Computed values

Calculations on K2NbO4H (Cm, No. 8) with DFT-r2SCAN yield a mass per unit volume of 3.63 g cm⁻³, an E_hull (compound itself excluded from the hull) of 5 meV per atom and a cohesive energy per atom of 5.00 eV per atom.
With DFT-r2SCAN, we obtain for CeBaCs2O4 (C2/m, No. 12) a mass per unit volume of 5.88 g cm⁻³, an E_hull (compound itself excluded from the hull) of -15 meV per atom and a cohesive energy per atom of 4.95 eV per atom.
Calculations on BaGaPbH (P3m1) with r²SCAN+rVV10 yield a mass per unit volume of 7.00 g cm⁻³, an E_hull (compound itself excluded from the hull) of 24 meV per atom, a cohesive energy per atom of 3.25 eV per atom and a density of states at the Fermi level of 0.00 per eV per atom.
With DFT-r2SCAN, we obtain for ReBiCs2O6 (P3m1, No. 156) a mass per unit volume of 4.93 g cm⁻³, an E_hull (compound itself excluded from the hull) of 148 meV per atom and a cohesive energy per atom of 4.50 eV per atom.
With r²SCAN+rVV10, we obtain for CoNb4P (P4/mcc, No. 124) a mass per unit volume of 8.24 g cm⁻³, an E_hull (compound itself excluded from the hull) of 71 meV per atom, a cohesive energy per atom of 6.40 eV per atom and a density of states at the Fermi level of 0.76 per eV per atom. Measurements on it find a density of 8.2 g/cm³ (Nb4CoSi type, X-ray density, X-ray diffraction).
Calculations on BaLaIn2 (Imm2) with DFT-r2SCAN yield a mass per unit volume of 6.27 g cm⁻³, an E_hull (compound itself excluded from the hull) of 43 meV per atom, a cohesive energy per atom of 3.26 eV per atom and a density of states at the Fermi level of 0.42 per eV per atom.
Calculations on K2YScO4 (C2/m) with DFT-r2SCAN yield a mass per unit volume of 3.86 g cm⁻³, an E_hull (compound itself excluded from the hull) of 20 meV per atom and a cohesive energy per atom of 5.65 eV per atom.
With DFT-r2SCAN, we obtain for Li2Si (R-3m, No. 166) a mass per unit volume of 1.38 g cm⁻³, an E_hull (compound itself excluded from the hull) of 35 meV per atom, a cohesive energy per atom of 2.84 eV per atom and a density of states at the Fermi level of 0.17 per eV per atom. In the lab, Li2Si (C2/m) shows a density of 1.364 g/cm³.
With DFT-r2SCAN, we obtain for CoMgH2 (P4/mmm, No. 123) a mass per unit volume of 4.27 g cm⁻³, a cohesive energy per atom of 2.91 eV per atom and a density of states at the Fermi level of 0.133 per eV per atom.
With DFT-r2SCAN, we obtain for TaTiH3 (P4/nmm, No. 129) a mass per unit volume of 9.16 g cm⁻³, an E_hull (compound itself excluded from the hull) of 11 meV per atom, a cohesive energy per atom of 4.33 eV per atom and a density of states at the Fermi level of 0.20 per eV per atom.
Calculations on Th2Ir6B3 (Pmm2) with DFT-PBEsol yield a mass per unit volume of 17.19 g cm⁻³ and a density of states at the Fermi level of 0.52 per eV per atom.
With rev-vdW-DF2, we obtain for Se5S (C2/c) a mass per unit volume of 4.83 g cm⁻³ and an E_hull (compound itself excluded from the hull) of 65 meV per atom.
Calculations on Ni2CsSb2 (C2/m, No. 12) with DFT-r2SCAN yield a mass per unit volume of 5.96 g cm⁻³, an E_hull (compound itself excluded from the hull) of 31 meV per atom, a cohesive energy per atom of 3.33 eV per atom and a density of states at the Fermi level of 0.33 per eV per atom.
Calculations on BaPt2B (P4/mbm) with DFT-PBEsol yield a mass per unit volume of 10.24 g cm⁻³ and a density of states at the Fermi level of 0.54 per eV per atom.
Calculations on CsAsO2 (P21) with r²SCAN+rVV10 yield a mass per unit volume of 4.28 g cm⁻³, an E_hull (compound itself excluded from the hull) of 8 meV per atom and a cohesive energy per atom of 4.05 eV per atom.
Calculations on albite AlNaSi3O8 with DFT-r2SCAN yield a mass per unit volume of 2.63 g cm⁻³, an E_hull (compound itself excluded from the hull) of -4 meV per atom and a cohesive energy per atom of 6.20 eV per atom. Measurements on it find a density of 2.62 g/cm³ (albite, 298 K).
Calculations on OsZrH6 (F-43m, No. 216) with DFT-r2SCAN yield a mass per unit volume of 7.01 g cm⁻³ and a cohesive energy per atom of 3.82 eV per atom.
Calculations on In5Hf2 (P4/mbm, No. 127) with DFT-r2SCAN yield a mass per unit volume of 9.52 g cm⁻³, an E_hull (compound itself excluded from the hull) of -53 meV per atom, a cohesive energy per atom of 3.78 eV per atom and a density of states at the Fermi level of 0.47 per eV per atom.
With DFT-r2SCAN, we obtain for TaAcO4 (Cmc21, No. 36) (spin polarisation off) a mass per unit volume of 9.18 g cm⁻³ and a cohesive energy per atom of 7.34 eV per atom.
With r²SCAN+rVV10, we obtain for Ba2AsI (R-3m, No. 166) a mass per unit volume of 4.80 g cm⁻³, an E_hull (compound itself excluded from the hull) of -69 meV per atom and a cohesive energy per atom of 4.00 eV per atom.
With DFT-r2SCAN, we obtain for RbAcZr2O6 (Pmn21) a mass per unit volume of 6.76 g cm⁻³, an E_hull (compound itself excluded from the hull) of -5 meV per atom and a cohesive energy per atom of 6.72 eV per atom.
With DFT-r2SCAN, we obtain for ScKO2 (P63/mmc, No. 194) a mass per unit volume of 3.54 g cm⁻³, an E_hull (compound itself excluded from the hull) of -108 meV per atom and a cohesive energy per atom of 5.66 eV per atom. Experimentally, ScKO2 (α-NaFeO2 type, R-3m) has a density of 3.46 g/cm³ (powder).
With r²SCAN+rVV10, we obtain for Cd2Ba (Fd-3m, No. 227) a mass per unit volume of 6.76 g cm⁻³, an E_hull (compound itself excluded from the hull) of 54 meV per atom, a cohesive energy per atom of 1.95 eV per atom and a density of states at the Fermi level of 1.04 per eV per atom.
With DFT-r2SCAN, we obtain for Cu6PdLi (P4/mmm, No. 123) a mass per unit volume of 8.63 g cm⁻³, a cohesive energy per atom of 3.73 eV per atom and a density of states at the Fermi level of 0.231 per eV per atom.
With r²SCAN+D4, we obtain for CdGeP2S6 (P3) a mass per unit volume of 3.30 g cm⁻³.
With r²SCAN+rVV10, we obtain for Pb3O5C (Cmc21, No. 36) a mass per unit volume of 8.18 g cm⁻³, an E_hull (compound itself excluded from the hull) of 21 meV per atom and a cohesive energy per atom of 4.88 eV per atom.
With r²SCAN+rVV10, we obtain for Na4ZnPCl3 (P-3m1) a mass per unit volume of 2.58 g cm⁻³, an E_hull (compound itself excluded from the hull) of 3 meV per atom and a cohesive energy per atom of 3.13 eV per atom.
Calculations on RbSb4F13 (I-4) with DFT-r2SCAN yield a mass per unit volume of 4.51 g cm⁻³, an E_hull (compound itself excluded from the hull) of 71 meV per atom and a cohesive energy per atom of 3.76 eV per atom.
Calculations on Hf2Se (R3m, No. 160) with DFT-r2SCAN yield a mass per unit volume of 11.60 g cm⁻³, a cohesive energy per atom of 5.95 eV per atom and a density of states at the Fermi level of 0.554 per eV per atom.
With r²SCAN+rVV10, we obtain for YLa3 (Pm-3m, No. 221) a mass per unit volume of 5.94 g cm⁻³, an E_hull (compound itself excluded from the hull) of 26 meV per atom, a cohesive energy per atom of 4.23 eV per atom and a density of states at the Fermi level of 1.26 per eV per atom.
Calculations on LiGeSb (F-43m) with DFT-r2SCAN yield a mass per unit volume of 5.36 g cm⁻³, an E_hull (compound itself excluded from the hull) of 267 meV per atom, a cohesive energy per atom of 2.73 eV per atom and a density of states at the Fermi level of 0.13 per eV per atom.
With r²SCAN+rVV10, we obtain for Na2Te3 (Immm, No. 71) a mass per unit volume of 4.69 g cm⁻³, an E_hull (compound itself excluded from the hull) of 46 meV per atom and a cohesive energy per atom of 2.61 eV per atom.